Simulation summary

When N_Te in Nb5Te4 (space group #87) (sublattice concentration 1/12) is calculated with r2SCAN meta-GGA, the substitution energy is 0.27 eV.

We ran r2SCAN+SOC on Br substituting for S in Ti3AgS6 (space group P-31c) (1 in 24) (remark: doubtful: it includes the strain energy of another functional's geometry) and found that its substitution energy is 0.08 eV.

We ran MACE-MPA-0 (machine-learned potential) on Te_S (next to 1 In, 1 Mg and 2 Sc) in MgScInS4 (space group #74) (sublattice concentration 1/16) and found that its substitution energy is 1.25 eV.

When W_Nb in VTa2NbC4 (space group #166) (sublattice concentration 1/4) is calculated with r2SCAN+rVV10, the substitution energy is 1.68 eV.